Calculated properties

At the GGA-PBEsol level, Al$_8$Ni$_2$PtIrAg$_4$ (Fmm2, #42) shows a theoretical band-gap energy of 0.00 eV.

At the r²SCAN level, Ag$_2$PbGeO$_4$ (I222, #23) (under 4 GPa) shows a volume of 14.3 Å³/atom.

At the LDA level, IrCrCaGe$_2$ (I$\bar{4}$m2, #119) shows a DOS within ~0.2 eV of E$_F$ of 0.529 states/eV per atom, a spin polarisation in the vicinity of the Fermi level of 28.13 %, a G$_{Hill}$ of 53.60 GPa, a Young's modulus E in the Hill approximation of 139.8 GPa, a stiffness matrix element C11 of 180.3 GPa and a stiffness matrix element C12 of 79.73 GPa.

At the PET-OMat-S (machine-learned potential) level, Ta4Cr3 (I4/mmm) shows a wavenumber of the lowest-lying optical phonon at the Brillouin zone centre (negative if imaginary) of 49.06 1/cm.

At the HSE level, Zn$_3$Mg$_3$S$_5$Se (P1, #1) ([100] axis strained uniaxially by -1.2%) shows a theoretical minimum direct energy gap of 3.686 eV, an energy relative to the unstrained structure of 0.721 meV/atom and a tension-positive uniaxial stress of -0.816 GPa.

At the revTPSS level, In$_2$CaTe$_4$ (I422, #97) (-4.5% equibiaxial strain in (001), other strain components zero) shows an electron effective mass of 0.26 mₑ.

At the r2SCAN+rVV10 level, PbZn$_2$Y$_2$ (P4/mbm, #127) (remark: doubtful) shows a DOS within ~0.2 eV of E$_F$ of 0.386 states/eV per atom.

According to r²SCAN, Ni$_7$Fe$_6$Pt (P4/mmm, #123) has a volume of 11.5 Å³/atom.

At the r²SCAN level, Pb2FeBiO6 (Fm-3m) (on the lattice of Ba2FeBiO6) shows a DOS within ~0.2 eV of E$_F$ of 0.102 states/eV per atom, a spin polarisation in the vicinity of the Fermi level of 51.23 % and a highest spin moment of any atom of 2.918 Bohr magnetons.

Experimentally, FeSi (phase not stated) has a saturation moment per atom of 0.1 μB (5 K, disordered alloy, per Fe atom, magnetisation measurements). According to GGA-PBEsol, FeSi (P2$_1$/c, #14) has a net magnetic moment μ of 0.37 μ_B/atom.

At the MACE-MPA-0+D3(BJ) (machine-learned potential) level, C$_6$H$_{12}$N$_2$S$_4$ (P$\bar{1}$, #2) (under 2 GPa) (remark: doubtful: it relaxed to a cell whose proportions differ from the given one's by over 8%) shows a volume of 9.9 Å³/atom.

At the mBJ level, Mg₆SSeTe₄ (P3m1) shows an electron effective mass of 0.34 mₑ.